| Formula | Symmetry | Case | Method | Remark | Result |
|---|---|---|---|---|---|
| BN | P63/mmc | holes | HSE06 + spin-orbit coupling | - | Seebeck coefficient at 900 K (doping 1e+18 per cm³) 685 μV/K; Seebeck coefficient at 900 K (doping 1e+19 per cm³) 487 μV/K; Seebeck coefficient at 900 K (doping 1e+20 per cm³) 292 μV/K; Seebeck coefficient at 900 K (doping 1e+21 per cm³) 122 μV/K |
| ordered Mg0.5Cd0.5S | #160 | hole transport | r²SCAN + spin-orbit coupling | - | Seebeck coefficient at 300 K (doping 1e+18 per cm³) 598 μV/K; Seebeck coefficient at 300 K (doping 1e+19 per cm³) 401 μV/K; Seebeck coefficient at 300 K (doping 1e+20 per cm³) 216 μV/K; Seebeck coefficient at 300 K (doping 1e+21 per cm³) 66 μV/K |
| silver metagermanate | #36 | electron carriers | r²SCAN + spin-orbit coupling | The undoped crystal's own electrons and holes change the coefficient by 10 μV/K or more up to 10¹⁸ per cm³ at 300 K, up to 10¹⁹ at 600 K and up to 10¹⁹ at 900 K, and the second set's often at heavier doping and lower temperature too. Those values hang on the gap, and on giving electrons and holes the same relaxation time. r2SCAN usually makes a gap too narrow. HSE06 gives these bands a gap of 1.18 eV | Seebeck coefficient at 600 K (doping 1e+18 per cm³) -192 μV/K; Seebeck coefficient at 600 K (doping 1e+19 per cm³) -202 μV/K; Seebeck coefficient at 600 K (doping 1e+20 per cm³) -98 μV/K |
| sodium silicide | #15 | electron carriers | HSE06 + spin-orbit coupling | - | Seebeck coefficient at 900 K (doping 1e+18 per cm³) -698 μV/K; Seebeck coefficient at 900 K (doping 1e+19 per cm³) -500 μV/K; Seebeck coefficient at 900 K (doping 1e+20 per cm³) -305 μV/K; Seebeck coefficient at 900 K (doping 1e+21 per cm³) -131 μV/K |
| Ba2BiCmO6 | #14 | - | DFT-r2SCAN | without LO-TO splitting | top optical phonon 616 cm⁻¹ |
| CrMg14MnO16 | #47 | - | r²SCAN+U and HSE06 | - | electronic permittivity 3.21; ionic permittivity 7.52; refractive index 1.79; birefringence 0.011; reflectance below the gap 0.080; electronic polarisability 30.8 Å³ per formula unit |
| ordered In0.5Ga0.5F2 | #15 | - | DFT-r2SCAN | without LO-TO splitting | top optical phonon 596 cm⁻¹ |
| AgZn2AlS4 | I-42m | - | DFT-r2SCAN | signs depend on the cell's orientation | ions' part of the Pockels coefficient (r41) 0.78 pm/V; ions' part of the Pockels coefficient (r63) 0.67 pm/V |
| AsSiTe3 | #148 | hole transport | r²SCAN + spin-orbit coupling | The undoped crystal's own electrons and holes change the coefficient by 10 μV/K or more up to 10¹⁸ per cm³ at 600 K and up to 10¹⁹ at 900 K, and the second set's often at heavier doping and lower temperature too. Those values hang on the gap, and on giving electrons and holes the same relaxation time. r2SCAN usually makes a gap too narrow. HSE06 gives these bands a gap of 0.89 eV | Seebeck coefficient at 300 K (doping 1e+18 per cm³) 548 μV/K; Seebeck coefficient at 300 K (doping 1e+19 per cm³) 350 μV/K; Seebeck coefficient at 300 K (doping 1e+20 per cm³) 156 μV/K; Seebeck coefficient at 300 K (doping 1e+21 per cm³) 34 μV/K |
| BaMnO8S2 | #148 | at a temperature of 300 K | r²SCAN+U | - | frequency below which heat is carried in 100 nm grains (50%) 62 cm-1; frequency below which heat is carried in 100 nm grains (90%) 164 cm-1 |
| Zn2AlO2N | Cmc21 | - | DFT-r2SCAN | - | largest shear thickness coupling k2 6.7 %; largest clamped film e31f 1.05 C/m²; largest harvesting figure 12.0 GPa |
| La2Se4Sr | #122 | - | r²SCAN+rVV10 | - | isochoric specific heat at 298 K 0.248 J/(g K) |